DFT results

* ThPbF<sub>6</sub> [P-6m2, hexagonal], wavelength: 1064: crystal optics for second-harmonic generation (r2SCAN+rVV10's bands, shifted to HSE06's gap) spatial walk-off in the optimum phase-matching direction for SHG of 1064 nm light 0.7 degrees, birefringence at a wavelength of 1064 nm 0.023, shortest phase-matched second-harmonic wavelength 450 nm
* PbTiO3 [R3m], wavelength: 1064: crystal optics for second-harmonic generation (r2SCAN+rVV10's bands, shifted to HSE06's gap) spatial walk-off in the optimum phase-matching direction for SHG of 1064 nm light 3.0 degrees, birefringence at a wavelength of 1064 nm 0.134, shortest phase-matched second-harmonic wavelength 458 nm
* Cd<sub>2</sub>B<sub>5</sub>O<sub>9</sub>At·H<sub>2</sub>O [P1, triclinic], wavelength: 1064: crystal optics for second-harmonic generation (r2SCAN's bands, shifted to HSE06's gap) spatial walk-off in the optimum phase-matching direction for SHG of 1064 nm light 1.0 degrees, birefringence at a wavelength of 1064 nm 0.045, shortest phase-matched second-harmonic wavelength 474 nm
* ScAlN2 [P3m1], wavelength: 1064: crystal optics for second-harmonic generation (r2SCAN+rVV10's bands, shifted to HSE06's gap) spatial walk-off in the optimum phase-matching direction for SHG of 1064 nm light 4.0 degrees, birefringence at a wavelength of 1064 nm 0.151, shortest phase-matched second-harmonic wavelength 374 nm
* Ti<sub>2</sub>PbCaO<sub>6</sub> [R3, rhombohedral], wavelength: 1064: crystal optics for second-harmonic generation (r2SCAN's bands, shifted to HSE06's gap) spatial walk-off in the optimum phase-matching direction for SHG of 1064 nm light 2.2 degrees, birefringence at a wavelength of 1064 nm 0.109, shortest phase-matched second-harmonic wavelength 484 nm
* CaZnS<sub>4</sub>C<sub>4</sub>N<sub>4</sub> [C2, monoclinic], wavelength: 1064: crystal optics for second-harmonic generation (r2SCAN's bands, shifted to HSE06's gap) spatial walk-off in the optimum phase-matching direction for SHG of 1064 nm light 5.5 degrees, birefringence at a wavelength of 1064 nm 0.311, shortest phase-matched second-harmonic wavelength 278 nm
* KCd2AlO4 [I-42m], wavelength: 1064: crystal optics for second-harmonic generation (r2SCAN's bands, shifted to HSE06's gap) spatial walk-off in the optimum phase-matching direction for SHG of 1064 nm light 2.2 degrees, birefringence at a wavelength of 1064 nm 0.084, shortest phase-matched second-harmonic wavelength 483 nm
* TlNbV2O8 [Pc], wavelength: 1064: crystal optics for second-harmonic generation (r2SCAN's bands, shifted to HSE06's gap) spatial walk-off in the optimum phase-matching direction for SHG of 1064 nm light 7.4 degrees, birefringence at a wavelength of 1064 nm 0.234, shortest phase-matched second-harmonic wavelength 366 nm